Computed values

r2SCAN meta-GGA predicts that Ba3Cu2RuO9 [P-3m1] has an elastic stiffness C11 of 228 GPa, an elastic stiffness C12 of 92.6 GPa, an elastic stiffness C13 of 62.4 GPa, an elastic stiffness C33 of 231 GPa, an elastic stiffness C44 of 43.0 GPa and an elastic stiffness C14 of 31.2 GPa.
r2SCAN meta-GGA gives Ba3Sr13 [Amm2] an elastic stiffness C44 of 2.4 GPa, an elastic stiffness C55 of 11.7 GPa and an elastic stiffness C66 of 11.6 GPa.
r2SCAN meta-GGA predicts that D019 WIr3 [P63/mmc] has an elastic stiffness C11 of 680 GPa, an elastic stiffness C12 of 220 GPa, an elastic stiffness C13 of 230 GPa, an elastic stiffness C33 of 725 GPa and an elastic stiffness C44 of 178 GPa.
r2SCAN meta-GGA gives InAl2F9 [P321] an elastic stiffness C11 of 62.1 GPa, an elastic stiffness C12 of -30.9 GPa, an elastic stiffness C13 of 31.4 GPa, an elastic stiffness C33 of 173 GPa, an elastic stiffness C44 of 69.8 GPa and an elastic stiffness C14 of -27.1 GPa.
r2SCAN+rVV10 predicts that FeRhSe2 [P-4m2] has an elastic stiffness C11 of 102 GPa, an elastic stiffness C12 of 54.5 GPa, an elastic stiffness C13 of 20.6 GPa, an elastic stiffness C33 of 40.8 GPa, an elastic stiffness C44 of 13.8 GPa and an elastic stiffness C66 of 55.4 GPa.
r2SCAN meta-GGA gives Zn3MnS4 [P3m1] an elastic stiffness C11 of 113 GPa, an elastic stiffness C12 of 53.8 GPa, an elastic stiffness C13 of 46.4 GPa, an elastic stiffness C33 of 139 GPa, an elastic stiffness C44 of 24.2 GPa and an elastic stiffness C14 of -0.3 GPa.
r2SCAN meta-GGA gives Zr5TaRu6 [Immm] an elastic stiffness C44 of 72.2 GPa, an elastic stiffness C55 of 115 GPa and an elastic stiffness C66 of 72.1 GPa.
r2SCAN+rVV10 predicts that Ba5Bi2O2 [C2/m] has an elastic stiffness C11 of 56.5 GPa, an elastic stiffness C12 of 7.8 GPa, an elastic stiffness C13 of 14.9 GPa, an elastic stiffness C22 of 63.1 GPa, an elastic stiffness C23 of 30.6 GPa and an elastic stiffness C33 of 47.3 GPa.